First-principles data

* Y3ScO6 [R-3]: r²SCAN hole mass (in the ab plane) 4.9 m_e, hole mass (along c) 9.7 m_e
* Ta4Li3RbO12 [Im-3]: r²SCAN energy above hull 59 meV/atom, cohesive energy 6.43 eV/atom, density 7.55 g/cm³, formation energy with spin-orbit coupling -2.860 eV/atom